low-density amorphous InGaZnO4 (5.53 g/cm³), Ga atom (bonded to 4 O; 3.28 Å from the defect) at interstitial H (charge -1; as H on metal; nearest metals Zn at 1.6 Å, Zn at 1.7 Å, In at 2.3 Å, Ga at 3.3 Å and Zn at 3.5 Å)
functional: LAK on r2SCAN geometries
remark: such values missed their lab check; a learned potential made the glass; usually not the lowest form at this charge
C_Q(⁷¹Ga): 13.3 MHz